{"formula": "HfO4Zr", "sg": "Pc, monoclinic", "case": "Sc_Hf center, polar orthorhombic phase, Hf and Zr in alternate (001) planes, charge -1, atom: O with 2 Zr at 2.10 to 2.24 Å, 1 Hf at 2.19 Å and 1 Sc at 2.19 Å, 2.2 Å from the defect", "xc": "r2SCAN ΔSCF", "remark": "such values missed their lab check", "O 1s binding energy shift with respect to the corresponding site in the pristine bulk [eV]": -0.43, "O 1s XPS chemical shift vs. the mean of all oxygen sites in the defect-free crystal [eV]": -0.20, "initial-state component of the oxygen 1s XPS chemical shift, referenced to the same crystallographic site in the defect-free host [eV]": -0.39, "final-state contribution to the O 1s core-level shift relative to the same site in the perfect crystal [eV]": -0.04}
{"formula": "amorphous In-Ga oxide (In:Ga = 3:1)", "case": "random atom, defect-free", "xc": "HSE06 ΔSCF on r2SCAN geometries", "remark": "not checked against measurements; a learned potential made the glass", "O 1s XPS binding energy shift from the oxygen average of the defect-free film, mean of the 5 sites coordinated to 3 In and 1 Ga [eV]": 0.33, "mean O 1s core-level binding-energy shift over the 6 sites bonded to 4 In (relative to the O mean in the defect-free film) [eV]": 0.11, "O 1s XPS binding energy shift from the oxygen average of the defect-free film, mean of the 6 sites coordinated to 1 In and 2 Ga [eV]": 0.03}
{"formula": "InGaZnO4", "sg": "P2/m", "case": "Ag on Ga's site, Ga and Zn ordered in rows, charge 0, atom: O with 1 Ag at 1.99 Å and 3 In at 2.23 to 2.26 Å, 2.0 Å from the defect", "xc": "HSE06 ΔSCF on r2SCAN geometries", "remark": "such values missed their lab check", "O 1s binding energy shift with respect to the corresponding site in the pristine bulk [eV]": 0.30, "O 1s XPS chemical shift vs. the mean of all oxygen sites in the defect-free crystal [eV]": 0.20}
{"formula": "OH-terminated α-cristobalite SiO2(101) bearing 4.9 single Si–OH groups per square nanometer", "case": "O atom (in C8H13HfO; bonded to C and Hf; accepting an H bond from O) of the adsorbed product of the step O-H* + Hf(MeCp)2Me(OMe) → O-Hf(MeCp)Me(OMe)* + MeCpH, areal coverage of 0.61 per square nanometer", "xc": "HSE06 ΔSCF on r2SCAN+rVV10 geometries", "remark": "not checked against measurements; the product may have lower forms", "core-level O 1s binding-energy shift (relative to O bonded to C and Hf in gaseous Hf(MeCp)2Me(OMe)) [eV]": 0.83}
{"formula": "amorphous In-Zn-O with In:Zn = 1:5", "case": "O atom (of those within 4 Å) whose 1s level changes most at an O vacancy holding one H (charge -1; with two electrons trapped on metals)", "xc": "r2SCAN ΔSCF", "remark": "not checked against measurements; a learned potential made the glass; without the cell's charged background, about 0.2 eV higher per unit of positive charge; most sites may ionize in a larger cell; most sites are probably less stable than at charge +1", "ΔE_B(O 1s) relative to the O average in the defect-free film (mean of 5 sites) [eV]": -0.40, "lowest O 1s core-level shift among 5 sites, relative to the mean O 1s binding energy of the defect-free film [eV]": -0.79, "O 1s BE shift vs. the defect-free film's O mean (highest of 5 sites) [eV]": -0.11}
{"formula": "A-La2O3", "case": "O_i center, charge -2, atom: O with 6 La at 2.58 to 2.60 Å and 8 O at 2.65 to 3.07 Å, part of the defect", "xc": "PBEsol ΔSCF on r2SCAN geometries", "remark": "such values missed their lab check", "O 1s XPS chemical shift vs. the mean of all oxygen sites in the defect-free crystal [eV]": -1.15}
{"formula": "amorphous ZrO2/amorphous Al2O3 heterostructure", "case": "O atom (bonded to 2 Al at 1.86 to 1.92 Å and 2 Zr at 2.16 to 2.25 Å; 0.2 Å into the amorphous ZrO2 from the interface) in a stack", "xc": "r2SCAN ΔSCF on HSE06 geometries", "remark": "atoms' shifts narrowly missed their lab check; one small model of the interface", "O 1s core-level shift with respect to the mean binding energy in the a-ZrO2 interior [eV]": 1.36}
{"formula": "hydroxylated α-Al2O3(0001), with 15.3 bridging OH per nm²", "case": "O atom (in C9H21O3Ti; bonded to C and Ti; accepting an H bond from O; one of 3 alike) of the adsorbed product of the step O-H* + Ti(OiPr)4 → O-Ti(OiPr)3* + iPrOH, coverage 0.73 per nm²", "xc": "r2SCAN ΔSCF on r2SCAN+rVV10 geometries", "remark": "not checked against measurements; the product may have lower forms", "core-level O 1s binding-energy shift (relative to O bonded to C and Ti in gaseous Ti(OiPr)4) [eV]": -1.66, "initial-state part of the O 1s shift (relative to O bonded to C and Ti in gaseous Ti(OiPr)4) [eV]": -0.88, "final-state (screening) part of the O 1s shift (relative to O bonded to C and Ti in gaseous Ti(OiPr)4) [eV]": -0.78}
{"formula": "amorphous Ga-Zn-O with Ga:Zn = 1:2", "case": "O atom (of those within 4 Å) whose 1s level changes most at an O vacancy holding one H (charge -1; with two electrons trapped on metals)", "xc": "LAK ΔSCF on r2SCAN geometries", "remark": "not checked against measurements; a learned potential made the glass; without the cell's charged background, about 0.2 eV higher per unit of positive charge; some sites may ionize in a larger cell; some sites include a lasting rearrangement of the glass; most sites are probably less stable than at charge +1", "ΔE_B(O 1s) relative to the O average in the defect-free film (mean of 5 sites) [eV]": -0.22, "lowest O 1s core-level shift among 5 sites, relative to the mean O 1s binding energy of the defect-free film [eV]": -0.82, "O 1s BE shift vs. the defect-free film's O mean (highest of 5 sites) [eV]": 0.23}
{"formula": "bare Mo(110) surface", "case": "O atom (bonded to C, and to Mo of the surface) of intact adsorbed Mo(CO)6, areal coverage of 0.89 per square nanometer", "xc": "RPBE ΔSCF on r2SCAN+rVV10 geometries", "remark": "not checked against measurements; partly dissociated, with a bond stretched by over 18%", "shift in oxygen 1s binding energy, referred to the vacuum level by adding the adsorbate-free surface's work function, from that of oxygen bonded to carbon in molybdenum hexacarbonyl vapor [eV]": -4.06}
{"formula": "amorphous HfO2/amorphous InGaZnO4 heterostructure", "case": "mean line of the regular O atoms inside the amorphous HfO2 in a stack", "xc": "HSE06 ΔSCF", "remark": "one small model of the interface; the band offset between the layers probably has the wrong sign", "O 1s core-level shift with respect to the mean binding energy in the a-InGaZnO4 interior [eV]": -0.75}
{"formula": "amorphous indium gallium zinc oxide with an atomic ratio of In:Ga:Zn = 1:1:4", "case": "O atom (neighbours Ga at 1.84 Å (which has 3 O), Zn at 1.96 Å (4 O), In at 2.07 Å (6 O); 3.0 Å from the defect) at an O vacancy (charge 0; the missing O was bonded to 1 Ga and 2 Zn; nearest metals Zn at 1.5 Å, Ga at 1.6 Å, Zn at 1.8 Å, Zn at 3.4 Å and In at 3.6 Å)", "xc": "LAK ΔSCF on r2SCAN geometries", "remark": "not checked against measurements; a learned potential made the glass", "O 1s XPS binding energy shift vs. the mean over O atoms in the defect-free film [eV]": -0.55}
{"formula": "m-HfO2(010) with TiN(001) top and bottom electrodes", "case": "O atom (bonded to 2 Hf at 1.97 to 2.01 Å with an angle of 140°; 4.3 Å into the monoclinic HfO2(010) from the electrode's outer plane) in a stack", "xc": "LAK ΔSCF on r2SCAN geometries", "remark": "atoms' shifts narrowly missed their lab check; one small model of the interface; the stack has a lower, rebuilt form; the shift's zero is unsure by a few tenths of an eV", "O 1s binding energy shift relative to the average in monoclinic HfO2(010) at 3 to 5.5 Å from the metal [eV]": -0.36}
{"formula": "β-phase Ga2O3(010) with an amorphous SiO2 overlayer", "case": "O atom (bonded to 2 Si at 1.61 to 1.62 Å with an angle of 140°; 6.2 Å into the amorphous SiO2 from the interface) in a stack", "xc": "HSE06 ΔSCF", "remark": "atoms' shifts narrowly missed their lab check; one small model of the interface; includes this model's interface dipole", "O 1s XPS chemical shift from the mean line in the interior of the β-Ga2O3 layer [eV]": 1.03}
{"formula": "amorphous indium gallium zinc oxide with an atomic ratio of In:Ga:Zn = 1:4:1", "case": "O atom (neighbours Ga at 1.85 Å (which has 4 O), Ga at 1.87 Å (4 O), Zn at 1.97 Å (5 O); 2.51 Å from the defect) at interstitial H (charge -1; as H on metal; nearest metals Ga at 1.6 Å, Zn at 2.5 Å, Ga at 2.7 Å, In at 2.9 Å and In at 3.3 Å)", "xc": "r2SCAN ΔSCF", "remark": "not checked against measurements; a learned potential made the glass; usually not the lowest form at this charge; without the cell's charged background, about 0.2 eV higher per unit of positive charge", "O 1s XPS binding energy shift vs. the mean over O atoms in the defect-free film [eV]": 0.29}
{"formula": "pristine NiAl(110)", "case": "O atom (bonded to Mo, and to Al of the surface) of intact adsorbed MoOCl4, areal coverage of 1.08 per square nanometer", "xc": "PBEsol ΔSCF on r2SCAN+rVV10 geometries", "remark": "not checked against measurements; may be in another magnetic state; at best metastable, as a reacted form is lower", "O 1s XPS chemical shift referenced to O bonded to Mo in the free MoOCl4 molecule after addition of the adsorbate-free surface's work function [eV]": -4.21}
{"formula": "amorphous Al2O3/amorphous In3GaZn2O8 heterostructure", "case": "O atom (bonded to 2 Al at 1.79 to 1.80 Å, 1 Zn at 2.02 Å and 1 In at 2.41 Å; 3.2 Å from the defect's centre; 0.7 Å into the amorphous In3GaZn2O8 from the interface) at an O vacancy with added NH (charge +3; spin moment 1 μB; 1.0 Å into the amorphous In3GaZn2O8 from the interface) in a stack", "xc": "HSE06 ΔSCF", "remark": "atoms' shifts narrowly missed their lab check; one small model of the interface; the mean of any spin-split line; includes a wider rearrangement of the stack; atoms move off their sites", "ΔBE(O 1s) vs. the interior mean of defect-free amorphous In3GaZn2O8 [eV]": 1.92}
{"formula": "monoclinic HfO2", "sg": "P21/c", "case": "interstitial Ta, charge +1, atom: O with 1 Ta at 2.08 Å and 3 Hf at 2.12 to 2.19 Å, 2.1 Å from the defect", "xc": "r2SCAN ΔSCF", "remark": "such values missed their lab check", "O 1s binding energy shift with respect to the corresponding site in the pristine bulk [eV]": 0.72, "O 1s XPS chemical shift vs. the mean of all oxygen sites in the defect-free crystal [eV]": 0.48, "initial-state component of the oxygen 1s XPS chemical shift, referenced to the same crystallographic site in the defect-free host [eV]": 0.89, "final-state contribution to the O 1s core-level shift relative to the same site in the perfect crystal [eV]": -0.17}
{"formula": "Si(001)/nitrided SiO2/HfO2 stack", "case": "O atom (bonded to 1 Si at 1.61 Å and 2 Hf at 2.17 to 2.21 Å; 0.5 Å into the amorphous HfO2 from the SiO2/HfO2 interface nearest the channel's lower face) in a stack", "xc": "PBEsol ΔSCF on HSE06 geometries", "remark": "atoms' shifts narrowly missed their lab check; one small model of the interface; a final state kept from drawing electrons into an empty level; includes this model's interface dipole", "shift in oxygen 1s binding energy from the average for atoms inside the amorphous SiO2 layer atop the channel [eV]": -0.15, "initial-state O 1s CLS vs. the mean line inside a-SiO2 on the upper channel face [eV]": 0.25, "O 1s BE shift due to final-state effects, relative to the average line inside the amorphous SiO2 layer on the upper side of the channel [eV]": -0.40}
{"formula": "amorphous In-Ga-Zn oxide (In:Ga:Zn = 2:2:1)", "case": "O atom (of a hydroxyl; neighbours Ga at 2.08 Å (which has 5 O), In at 2.23 Å (6 O), In at 2.33 Å (5 O); H at 0.973 Å; 0.97 Å from the defect) at interstitial H (charge +1; as a hydroxyl; nearest metals Ga at 2.5 Å, In at 2.7 Å, Ga at 2.8 Å, Zn at 2.8 Å and In at 2.9 Å)", "xc": "LAK ΔSCF on r2SCAN geometries", "remark": "a learned potential made the glass; without the cell's charged background, about 0.2 eV higher per unit of positive charge", "O 1s XPS binding energy shift vs. the mean over O atoms in the defect-free film [eV]": 1.75}
{"formula": "SiO2 on relaxed Si0.75Ge0.25(001)", "case": "O atom (bonded to 2 Si at 1.62 Å with an angle of 142°; 5.5 Å into the amorphous SiO2 from the interface) in a stack", "xc": "PBEsol ΔSCF on HSE06 geometries", "remark": "atoms' shifts narrowly missed their lab check; one small model of the interface; the alloy is an ordered stand-in", "O 1s core-level shift with respect to the mean binding energy in the a-SiO2 interior [eV]": 0.08, "initial-state contribution to the O 1s core-level shift relative to the mean line inside the amorphous SiO2 [eV]": 0.16, "final-state contribution to the O 1s core-level shift relative to the mean line inside the amorphous SiO2 [eV]": -0.08}
{"formula": "amorphous indium gallium zinc oxide with an atomic ratio of In:Ga:Zn = 2:1:2", "case": "O atom (neighbours Ga at 1.93 Å (which has 4 O), Zn at 1.98 Å (4 O), Zn at 1.99 Å (5 O), In at 2.17 Å (6 O); 2.52 Å from the defect) at an O vacancy (charge 0; the missing O was bonded to 1 In, 1 Ga and 2 Zn; nearest metals Zn at 1.5 Å, Ga at 1.7 Å, In at 1.9 Å, Zn at 2.6 Å and Zn at 3.6 Å)", "xc": "r2SCAN ΔSCF", "remark": "not checked against measurements; a learned potential made the glass", "O 1s XPS binding energy shift vs. the mean over O atoms in the defect-free film [eV]": 0.16}
{"formula": "Al2O3 (amorphous) between the (110) faces of two molybdenum electrodes", "case": "O atom (bonded to 1 Al at 1.81 Å and 3 Mo at 2.09 to 2.15 Å; 1.3 Å outside the electrode's outer plane) in a stack", "xc": "LAK ΔSCF on r2SCAN geometries", "remark": "atoms' shifts narrowly missed their lab check; one small model of the interface; the stack has a lower, rebuilt form; the shift's zero is unsure by a few tenths of an eV", "O 1s core-level shift with respect to the mean binding energy in a-Al2O3 3–5.5 Å from the metal [eV]": -0.51}
{"formula": "amorphous HfO2/amorphous SiO2 heterostructure", "case": "O atom (bonded to 2 Si at 1.71 to 1.77 Å and 1 Hf at 2.13 Å; 1.5 Å from the defect's centre; 0.7 Å into the amorphous SiO2 from the interface) at an O vacancy (charge +2; 0.3 Å into the amorphous HfO2 from the interface) in a stack", "xc": "HSE06 ΔSCF", "remark": "atoms' shifts narrowly missed their lab check; one small model of the interface; includes a wider rearrangement of the stack; atoms move off their sites", "O 1s chemical shift relative to the same atom in the absence of the defect [eV]": 3.52}